Compound	Case	Method	Average Bader charge of Ba [e]	Average Bader charge of Hf [e]	Average Bader charge of O [e]
Ba-substituted m-phase HfO2 (P21/c) with a Ba cation fraction of 3.12% and a compensating O-vacancy fraction of 1.56%	on a (001) polar-phase template at +1% epitaxial strain, in its own energetically favored orientation, one Hf31BaO63 quasirandom configuration	r²SCAN+rVV10	1.53	2.72	-1.36